{"compound": "Si(001)-(2×1) surface terminated with hydrogen except at the reaction site", "system": "band of the antisymmetric deformation of SiH3 bonded to Ge (2 modes per cell) at the reacting site after the step SiH3CH3(g) → SiH3* + CH3* (at neighbouring atoms of two dimers in one row (bare Ge and bare Ge)), cell area 2.4 nm²", "method": "r2SCAN+rVV10", "remark": "the product may have lower forms", "harmonic wavenumber of the band's lowest mode [cm-1]": 938, "harmonic wavenumber of the band's highest mode [cm-1]": 945}
{"compound": "amorphous SiO2 with 4.1 OH per nm²", "system": "band of the N-C stretch of CH3 bonded to N (mixed with the C-C stretch of CH3 bonded to C; the lower in wavenumber of 2 such; 2 modes per cell) at the reacting site before the step O-H* + O-Hf(NEtMe)3* → (O)2Hf(NEtMe)2* + HNEtMe (earlier: Hf(NEtMe)4 binds at O-H and loses NEtMe as HNEtMe), 1.5 nm² cell", "method": "r2SCAN+rVV10", "remark": "such values missed their lab check in r2SCAN+rVV10; one small patch, and a learned potential made the glass", "harmonic wavenumber of the band's lowest mode [cm-1]": 1005, "harmonic wavenumber of the band's highest mode [cm-1]": 1027, "harmonic wavenumber (as seen by a field normal to the surface) [cm-1]": 1025, "harmonic wavenumber (as seen by a field parallel to the surface) [cm-1]": 1006}
{"compound": "β-Si3N4(0001) functionalized with NH2 at 6.0/nm² and NH at 6.0/nm²", "system": "band of the rock of NH2 bonded to Si (the higher in wavenumber of 2 such; 4 modes per cell) at the reacting site after the step N-H* + MoCl5 → N-MoCl4* + HCl, cell area 1.5 nm²", "method": "r2SCAN+rVV10", "remark": "such values missed their lab check in r2SCAN+rVV10; the product may have lower forms", "harmonic wavenumber of the band's lowest mode [cm-1]": 840, "harmonic wavenumber of the band's highest mode [cm-1]": 910}